Calculated properties

Calculations on NaSnIrH6 (No. 156) (on the lattice of NaPbIrH6) with WC yield a calculated E_g of 1.2 eV. With HSE, we obtain for K2Li2HfTe4 (No. 21) a calculated E_g of 2.4 eV. Calculations on K2AgSbO4 (No. 82) (+2% biaxial strain in the (001) plane, other dimensions held) with GGA-PBEsol yield a calculated E_g of 0.7 eV. With HSEsol, we obtain for ScAgTiS4 (No. 74) a calculated E_g of 0.6 eV.